Formula; Symmetry; System; Method; Bond distance r_Mg–O (bond with the largest elongation, shear strain 0%) [angstrom]; Bond distance r_Mg–O (bond with the largest elongation, shear strain 1.4%) [angstrom]; Bond distance r_Mg–O (bond with the largest elongation, shear strain 3.5%) [angstrom]; Bond distance r_Mg–O (bond with the largest elongation, shear strain 7%) [angstrom]; Bond distance r_Mg–O (bond with the largest elongation, shear strain 10.5%) [angstrom]; Bond distance r_Mg–O (bond with the largest elongation, shear strain 14%) [angstrom]
MgO; Fm-3m; in shear on (110) along [001], other stresses relaxed; r²SCAN; 2.098; 2.098; 2.098; 2.101; 2.106; 2.113